- reaction Ir(C2H4)2(Cp)* → Ir(C2H4)2* + (Cp)* on Ir(211) precovered with 1.6 (Cp) per nm², simulation cell of 1.82 nm² in the surface plane: optB88-vdW//rev-vdW-DF2 (remark: the same calculation in rev-vdW-DF2 missed its lab check on clean surfaces' barriers; the barrier may be too high, as the path starts above the reactants' lowest state; the saddle has no imaginary mode on a rigid slab) energy of the transition state relative to the gas-phase reactant -2.46 eV, energy of the transition state less that on the clean surface, both relative to the gas 2.24 eV